Cd3Se2S [P3m1] by QSGW → lowest direct quasiparticle bandgap at the QSGW level 2.30 eV
magnesium zinc telluride (Mg2ZnTe3) [Cc] by QSGW → lowest direct quasiparticle bandgap at the QSGW level 3.97 eV
MoSi2-type OsAl2 by QSGW → lowest direct quasiparticle bandgap at the QSGW level 1.46 eV
chalcopyrite AgInTe2 by QSGW → lowest direct quasiparticle bandgap at the QSGW level 1.33 eV [lab value: smallest direct gap = 1.12 eV (300 K, absorption)]
zinc-blende InP by QSGW → lowest direct quasiparticle bandgap at the QSGW level 1.61 eV [lab value: band gap = 1.41 eV]
indium tin telluride (In2SnTe) [I-42d] by QSGW → lowest direct quasiparticle bandgap at the QSGW level 0.31 eV